First-principles data

We ran PBEsol on ZrSe2 in C2/m and found that its volume is 20.7 Å³/atom.
We ran PBEsol on Pu2Ni2Sn in P4/mbm (remark: not the ground state) and found that its volume is 18.8 Å³/atom.
When Au6CuIn2 in P4_2/mnm is calculated with PBEsol, the volume is 17.2 Å³/atom.
When Al6AuCuLa6Si4 in P-62m is calculated with PBEsol, the volume is 21.7 Å³/atom.
We ran MACE-MPA-0 (machine-learned potential) on Au2Bi2Ge in P-1 and found that its volume is 24.3 Å³/atom.
When CoEuO3 in Pnma is calculated with PBEsol, the volume is 10.3 Å³/atom.
We ran r²SCAN on Al4Co3 in C2/m and found that its volume is 12.7 Å³/atom.
We ran SevenNet-l3i5 (machine-learned potential) on CaNiSi3Sr in P-62m and found that its volume is 20.5 Å³/atom.